At the r²SCAN level, MAX-phase Mn2GaC shows a plasma frequency of 2.61 eV, an RMS Fermi velocity of 2.71 ×10⁵ m/s, a ρλ of 22.9 ×10⁻¹⁶ Ω m², a smallest intraband plasma frequency of 2.07 eV, a largest principal plasma frequency of 2.85 eV and a figure of merit ρλ along the optimal transport axis of 21.8 ×10⁻¹⁶ Ω m².
According to r²SCAN, HfTi2 (space group P-62m) has a plasma frequency of 2.81 eV, an RMS Fermi velocity of 2.74 ×10⁵ m/s, a ρλ of 18.8 ×10⁻¹⁶ Ω m², a smallest intraband plasma frequency of 2.72 eV, a largest principal plasma frequency of 2.97 eV and a figure of merit ρλ along the optimal transport axis of 15.0 ×10⁻¹⁶ Ω m².
According to r²SCAN, AcRh2Sn (space group R-3m) has a plasma frequency of 3.98 eV, an RMS Fermi velocity of 5.59 ×10⁵ m/s, a ρλ of 18.5 ×10⁻¹⁶ Ω m², a smallest intraband plasma frequency of 2.86 eV, a largest principal plasma frequency of 4.44 eV and a figure of merit ρλ along the optimal transport axis of 15.5 ×10⁻¹⁶ Ω m².
According to r²SCAN, tetragonal Sc5As4S (space group I4/m) has a plasma frequency of 3.50 eV, an RMS Fermi velocity of 6.77 ×10⁵ m/s, a ρλ of 27.6 ×10⁻¹⁶ Ω m², a smallest intraband plasma frequency of 3.46 eV, a largest principal plasma frequency of 3.58 eV and a figure of merit ρλ along the optimal transport axis of 26.2 ×10⁻¹⁶ Ω m².
According to r²SCAN, hexagonal HoCo3Cu2 (space group P6/mmm) has a plasma frequency of 3.37 eV, an RMS Fermi velocity of 3.78 ×10⁵ m/s, a ρλ of 17.7 ×10⁻¹⁶ Ω m², a smallest intraband plasma frequency of 3.24 eV, a largest principal plasma frequency of 3.43 eV and a figure of merit ρλ along the optimal transport axis of 16.1 ×10⁻¹⁶ Ω m².
According to r²SCAN, hexagonal Ti4AlGeC2 (space group P-6m2) has a plasma frequency of 3.73 eV, an RMS Fermi velocity of 4.47 ×10⁵ m/s, a ρλ of 16.3 ×10⁻¹⁶ Ω m², a smallest intraband plasma frequency of 2.91 eV, a largest principal plasma frequency of 4.08 eV and a figure of merit ρλ along the optimal transport axis of 13.9 ×10⁻¹⁶ Ω m².
According to r²SCAN, hexagonal SrPdAg4 (space group P-6m2) has a plasma frequency of 5.57 eV, an RMS Fermi velocity of 9.10 ×10⁵ m/s, a ρλ of 15.3 ×10⁻¹⁶ Ω m², a smallest intraband plasma frequency of 5.46 eV, a largest principal plasma frequency of 5.80 eV and a figure of merit ρλ along the optimal transport axis of 13.5 ×10⁻¹⁶ Ω m².
At the r²SCAN level, tetragonal La2AgSn (space group P4/mmm) shows a plasma frequency of 3.16 eV, an RMS Fermi velocity of 4.00 ×10⁵ m/s, a ρλ of 21.8 ×10⁻¹⁶ Ω m², a smallest intraband plasma frequency of 2.88 eV, a largest principal plasma frequency of 3.29 eV and a figure of merit ρλ along the optimal transport axis of 20.4 ×10⁻¹⁶ Ω m².
According to r²SCAN, monoclinic La3Rh2Au4 (space group C2/m) has a plasma frequency of 2.96 eV, an RMS Fermi velocity of 4.07 ×10⁵ m/s, a ρλ of 24.1 ×10⁻¹⁶ Ω m², a smallest intraband plasma frequency of 2.58 eV, a largest principal plasma frequency of 3.29 eV and a figure of merit ρλ along the optimal transport axis of 20.2 ×10⁻¹⁶ Ω m².
According to r²SCAN, BaYPt2Zn2 (space group P-3m1) has a plasma frequency of 4.41 eV, an RMS Fermi velocity of 5.13 ×10⁵ m/s, a ρλ of 14.9 ×10⁻¹⁶ Ω m², a smallest intraband plasma frequency of 2.46 eV, a largest principal plasma frequency of 5.11 eV and a figure of merit ρλ along the optimal transport axis of 11.8 ×10⁻¹⁶ Ω m².
At the r²SCAN level, SrPt2P2 (space group P4/nmm) shows a plasma frequency of 4.21 eV, an RMS Fermi velocity of 4.18 ×10⁵ m/s, a ρλ of 14.0 ×10⁻¹⁶ Ω m², a smallest intraband plasma frequency of 3.04 eV, a largest principal plasma frequency of 4.69 eV and a figure of merit ρλ along the optimal transport axis of 11.4 ×10⁻¹⁶ Ω m².
According to r²SCAN+rVV10, monoclinic Cs3Th2PuSe6 (space group C2/m) has a plasma frequency of 1.76 eV, an RMS Fermi velocity of 3.33 ×10⁵ m/s, a ρλ of 55.6 ×10⁻¹⁶ Ω m², a smallest intraband plasma frequency of 1.32 eV, a largest principal plasma frequency of 1.94 eV and a figure of merit ρλ along the optimal transport axis of 46.0 ×10⁻¹⁶ Ω m².